{"formula": "splitting of MoO(OH)I2* into co-products MoOI2* and OH* on the (321) face of molybdenum", "xc": "RPBE//rev-vdW-DF2", "remark": "a bond is so stretched that an adsorbate may be little more than its pieces; the barrier may be far too high, as the path may not begin at the reactant's lowest pose", "Ea from the adsorbed reactant [eV]": 0.28}